First-principles data

compound	symmetry	system	theory	remark	result
zirconium silicide (ZrSi$_2$)	Cmcm	free-standing 1.56 nm diameter [001] nanowire, 42 atoms per repeat, as Zr14Si28, 300 K, current along the wire	DFT (r2SCAN)	not checked against measurements; partly reconstructed from the ideal cut	ballistic conductance (Fermi level shifted by -0.2 eV) 4.01 G₀; ballistic conductance (Fermi level shifted by -0.1 eV) 6.45 G₀; ballistic conductance (Fermi level shifted by +0.1 eV) 7.74 G₀; ballistic conductance (Fermi level shifted by +0.2 eV) 4.90 G₀
Au	Fm$\bar{3}$m	free-standing 2.05 nm diameter [110] nanowire, 55 atoms per repeat, 300 K, current along the wire	PBEsol on rescaled r2SCAN geometries	not checked against measurements	ballistic conductance 37.0 G₀; ballistic conductance per cross-sectional area 0.885 ×10¹⁵ S/m²; ratio to the bulk's ballistic conductance per area 0.964; ratio to the bulk's conductivity (at the same constant relaxation time) 0.841
OsAl	Pm-3m	free-standing 0.8 nm diameter [110] nanowire, 16 atoms per repeat, as Al8Os8, 300 K, current along the wire	DFT (r2SCAN)	not checked against measurements; partly reconstructed from the ideal cut; magnetic here, unlike the bulk, perhaps spuriously; functionals differ widely on its moments; its moments gain little, and may vanish with more k-points	ballistic conductance (Fermi level shifted by -0.2 eV) 4.10 G₀; ballistic conductance (Fermi level shifted by -0.1 eV) 3.50 G₀; ballistic conductance (Fermi level shifted by +0.1 eV) 4.87 G₀; ballistic conductance (Fermi level shifted by +0.2 eV) 4.24 G₀
Ti	P6$_3$/mmc	free-standing 0.58 nm diameter [0001] nanowire, 7 atoms per repeat, 300 K, current along the wire	RPBE on rescaled r2SCAN geometries	not checked against measurements; partly reconstructed from the ideal cut; a lower magnetic state may have been missed	ballistic conductance (Fermi level shifted by -0.2 eV) 1.16 G₀; ballistic conductance (Fermi level shifted by -0.1 eV) 0.993 G₀; ballistic conductance (Fermi level shifted by +0.1 eV) 1.40 G₀; ballistic conductance (Fermi level shifted by +0.2 eV) 1.07 G₀
osmium silicide (OsSi)	Pm$\bar{3}$m	free-standing 0.44 nm diameter [111] nanowire, 6 atoms per repeat, as Os3Si3, 300 K, current along the wire	PBEsol on rescaled r2SCAN geometries	not checked against measurements	ballistic conductance (Fermi level shifted by -0.2 eV) 3.93 G₀; ballistic conductance (Fermi level shifted by -0.1 eV) 3.92 G₀; ballistic conductance (Fermi level shifted by +0.1 eV) 2.60 G₀; ballistic conductance (Fermi level shifted by +0.2 eV) 3.22 G₀
Al3Hf	I4/mmm	free-standing 0.48 nm diameter [110] nanowire, D022 structure, 6 atoms per repeat, as Al4Hf2, 300 K, current along the wire	RPBE on rescaled r2SCAN geometries	not checked against measurements; partly reconstructed from the ideal cut	ballistic conductance (Fermi level shifted by -0.2 eV) 2.36 G₀; ballistic conductance (Fermi level shifted by -0.1 eV) 1.65 G₀; ballistic conductance (Fermi level shifted by +0.1 eV) 1.66 G₀; ballistic conductance (Fermi level shifted by +0.2 eV) 1.54 G₀
tungsten carbide (WC)	P$\bar{6}$m2	free-standing 0.97 nm diameter [10-10] nanowire, 36 atoms per repeat, as W18C18, 300 K, current along the wire	DFT (r2SCAN)	not checked against measurements; magnetic here, unlike the bulk, perhaps spuriously; functionals differ widely on its moments; another spin state competes; very sensitive to the Fermi level	ballistic conductance (Fermi level shifted by -0.1 eV) 1.98 G₀; ballistic conductance (Fermi level shifted by +0.1 eV) 2.87 G₀; ballistic conductance (Fermi level shifted by +0.2 eV) 1.99 G₀
Pd2Al3	P-3m1	free-standing 0.44 nm diameter [10-10] nanowire, 7 atoms per repeat, as Al4Pd3, 300 K, current along the wire	RPBE on rescaled r2SCAN geometries	not checked against measurements; partly reconstructed from the ideal cut; run without spin, though it may be magnetic	ballistic conductance 1.55 G₀; ballistic conductance per cross-sectional area 0.766 ×10¹⁵ S/m²; ratio to the bulk's ballistic conductance per area 1.37; ratio to the bulk's conductivity (at the same constant relaxation time) 1.17